DFT results

1. CdIn2GeAs4 [I-42m, No. 121]: the study of doping limits (r²SCAN+rVV10, against HSE06's band edges) n-type doping limit below the conduction-band bottom -0.29 eV, p-type doping limit above the valence-band top 0.13 eV, lower doping limit -0.29 eV
2. LiZr2N3 [Cmcm]: the study of doping limits (r²SCAN, against HSE06's band edges) n-type doping limit below the conduction-band bottom -0.97 eV